Calculated properties

Calculations on BaTa2O6 (P-31m) with LDA yield a volume of 15.0 Å³ per atom.
Calculations on hexagonal ZrSiC₂ (No. 186) with r2SCAN yield an elastic constant C13 of 120.7 GPa, an elastic constant C33 of 267.9 GPa, an elastic constant C44 of 22.92 GPa, a Poisson's ratio (Hill average) of 0.361, a longitudinal speed of sound in a polycrystal of 7.233 km/s and a transverse speed of sound in a polycrystal of 3.370 km/s.
With MACE-MPA-0 (machine-learned potential), we obtain for In2SeMoO8 (Cmmm) a bulk modulus of 145 GPa.
Calculations on Ga3PAs2 (Imm2) with PBEsol yield an energy of formation of -0.34 eV per atom.
With PET-OMAD-S (machine-learned potential), we obtain for rhombohedral ordered Mg₀.₄Hg₀.₂Zn₀.₄Te (No. 160) (at 1 GPa) a volume of 30.7 Å³ per atom.
With mBJ, we obtain for triclinic Sr₂LaRuO₆ (No. 2) (remark: not the ground state) a largest spin moment on one atom of 2.152 μB.
With rVV10, we obtain for monoclinic PdTeO₃ (No. 11) (+1% biaxial strain in the (001) plane) a volume of 15.8 Å³ per atom.
With GW (G₀W₀@PBEsol), we obtain for SrCa5O6 (C2/m) (-0.5% biaxial strain in the (001) plane) a theoretical smallest direct gap of 6.004 eV.
With Stillinger-Weber (force field), we obtain for 10H-ZnS (P63mc) (+1.5% biaxial strain in the (11-20) plane) an energy relative to the unstrained cell of 2.631 meV/atom and a mean in-plane stress, positive in tension of 1.415 GPa.
With r2SCAN, we obtain for triclinic CaMg₃Bi₂N₆ (No. 1) an energy of formation of -0.22 eV per atom.
Calculations on Lu2BiAsO8 (C2) (+2.4% biaxial strain in the (001) plane, other dimensions held) with PBEsol (remark: without LO-TO splitting) yield a top optical phonon of 720 cm⁻¹.
With PBEsol+DMFT, we obtain for HfMoSi2C4 (P3m1) a largest lasting moment of a d shell in the paramagnet of 0.114 μB, a largest instantaneous moment of a d shell of 1.734 μB and a mass enhancement of the quasiparticles of 1.060.
With PET-OMat-S (machine-learned potential), we obtain for orthorhombic Ca₂Zn₄B₄ON (No. 65) a volume of 12.5 Å³ per atom.
Calculations on tetragonal La₂FeAlO₆ (No. 87) (-1.5% biaxial strain in the (001) plane) with HISS (remark: not the ground state) yield a theoretical band gap of 4.63 eV.
With LDA, we obtain for tetragonal MgIn₂Se₄ (No. 111) a volume of 26.6 Å³ per atom.
With LDA, we obtain for tetragonal Ba₄SbTe₂Cl (No. 139) a volume of 39.0 Å³ per atom.